Simulation summary

Ba₂Cd₂As₃ [C2/m, #12], neutral vacant As site (3-fold site), 42-atom supercell
functional: r2SCAN
calculated widest gap near the Fermi level: 0.302 eV
calculated gap between filled and empty levels: 0.000 eV

Ca₆PtO₈ [Fm3̄m, #225]
functional: HSE03
calculated widest gap near the Fermi level: 3.325 eV
calculated gap between filled and empty levels: 3.325 eV

zinc-blende Si₀.₅Ge₀.₅, Na substituting for Si, 1 out of 27
functional: CAM-B3LYP
remark: doubtful
calculated widest gap near the Fermi level: 2.321 eV
calculated gap between filled and empty levels: 2.321 eV
net spin moment of the cell: 1 μB
experiment: Si0.5Ge0.5 (alloy, amorphous): optical gap = 1.45 eV (film, hydrogenated a-Si,Ge:H, about 50 at.% Ge, glow discharge, Tauc plot)

1T-PtS₂, Li substituting for Pt, 1 out of 9
functional: HSE06+D3(BJ)
remark: doubtful
calculated widest gap near the Fermi level: 0.424 eV
net spin moment of the cell: 0.000 μB
largest spin moment on one atom: 0.000 μB
experiment: undoped PtS2 (P-3m1): band gap = 0.95 eV

Mg₂InCr₃S₈ [R3̄m, #166]
functional: HSE06
remark: not the ground state
calculated widest gap near the Fermi level: 2.237 eV
calculated gap between filled and empty levels: 2.237 eV
largest spin moment on one atom: 2.992 μB

ordered In₀.₅Ga₀.₅S₀.₃₇₅Se₀.₆₂₅ [P3m1, #156], neutral vacant Se site (site 1 of 5), 48-atom supercell
functional: HSE06+D3(BJ)
calculated widest gap near the Fermi level: 1.322 eV
calculated gap between filled and empty levels: 1.322 eV

MgScInS₄ [Imma, #74], O substituting for S (next to 1 In, 1 Mg and 2 Sc), 1 out of 16
functional: r2SCAN
calculated widest gap near the Fermi level: 1.139 eV
calculated gap between filled and empty levels: 1.139 eV

ordered In₀.₇₅Al₀.₂₅As₀.₅Sb₀.₅ [Cm, #8], Te substituting for Sb (site 3 of 4), 1 out of 8
functional: HSE06
calculated widest gap near the Fermi level: 0.258 eV
calculated gap between filled and empty levels: 0.000 eV